formula & space group & theory & real dielectric function ε$_1$(633 nm) & imaginary relative permittivity (2nk) at 633 nm \\
\hline
tetragonal Ir$_5$Zr$_4$Y & No. 123 & r²SCAN & -1.9 & 12 \\
monoclinic Zn$_8$Au$_3$Ba$_3$ & No. 12 & r²SCAN & -9.6 & 15 \\
monoclinic Sc$_6$SbS$_5$ & No. 12 & r²SCAN & -1.3 & 4.1 \\
tetragonal Pd$_9$Sb$_2$Te & No. 123 & r²SCAN & -6.0 & 31 \\
monoclinic Ga$_2$Pd$_4$Sr$_3$ & No. 12 & r²SCAN & -6.5 & 8.0 \\
orthorhombic SnCuSbS$_4$ & No. 74 & r²SCAN & 12 & 3.5 \\
tetragonal Pt$_2$Fe & No. 139 & r²SCAN & -15 & 29 \\
orthorhombic Pd$_4$ZrSc$_2$Si$_4$ & No. 71 & r²SCAN & 3.1 & 19 \\
monoclinic Cu$_2$IrLa$_8$ & No. 12 & r²SCAN & -10 & 23 \\
tetragonal Zn$_2$Pd$_2$Ba & No. 139 & r²SCAN & -2.3 & 17 \\
rhombohedral In$_2$CuPd$_4$Sr & No. 166 & r²SCAN & -7.8 & 10 \\
tetragonal SnIr$_2$Mg & No. 123 & r²SCAN & 1.1 & 17 \\
orthorhombic Zr$_3$N & No. 67 & r²SCAN & -3.7 & 21 \\
padmaite (PdBiSe) & - & r²SCAN & 2.8 & 20 \\
orthorhombic SnGaAg & No. 44 & r²SCAN & -14 & 27 \\
cubic AlGaNi$_2$ & No. 225 & r²SCAN & 0.33 & 6.8 \\